* the aqueous oxidation of the Ge-H bond of Ge(SiH3)2F-H (a cluster model of SiGe) by peracetic acid, 3 further explicit waters, etchant at 1 mol/L, multistep oxidation: ωB97M-V/SMD//B3LYP-D4 (remark: this method missed its lab check; probably too high, as this functional overestimates saddles with a long O-O bond) electronic energy of the second transition state relative to the separated reactants (Ge-O forms, H-O forms, Ge-H breaks and O-O breaks) 76.7 kJ/mol
* the aqueous cleavage of the Si-F bond of Si(OH)3-F by water (helped by F⁻), 3 further explicit waters, etchant at 1 mol/L, associative path: ωB97M-V/SMD//B3LYP-D4 (remark: this method missed its lab check; the vibrations don't confirm a saddle) electronic energy of the second saddle point (H transfer) relative to the separated-reactant asymptote -32.8 kJ mol⁻¹
* Si(SiH₃)(SnH₃)(OH)-SiH₃ + HF reaction in water (Si-Si cleavage, SiGeSn cluster model), 3 added explicit waters, c(etchant) = 1 mol/L, along the associative path: ωB97M-V/SMD//B3LYP-D4 (remark: this method missed its lab check; a structure keeps a stray imaginary mode) electronic energy of the second transition state relative to the separated reactants (Si-Si breaks and 2 H transfers) 39.4 kJ/mol
* Si–O bond cleavage in Si(OSiH₃)₃-OH (a cluster model of SiO₂) by aqueous F⁻ in the presence of NH₄⁺, 3 extra explicit H2O, [preassociated etchant] = 1 M, associative mechanism: ωB97M-V/SMD//B3LYP-D4 (remark: this method missed its lab check; a structure keeps a stray imaginary mode) electronic energy of the second saddle point (H transfer) relative to the separated-reactant asymptote -14.8 kJ mol⁻¹